Crystal	Case	Functional	Remark	¹⁷O quadrupole coupling constant (C_Q) [MHz]	η (EFG)
amorphous InGaZnO4 of low density (4.75 g/cm³)	O atom (bonded to 1 In and 3 Zn; 3.04 Å from the defect) at an O vacancy (charge +2; the missing O was bonded to 1 Ga and 2 Zn; nearest metals Ga at 2.5 Å, Zn at 2.8 Å, Zn at 2.9 Å, In at 3.0 Å and Ga at 3.7 Å)	r²SCAN	such values missed their lab check; a learned potential made the glass	-2.61	0.50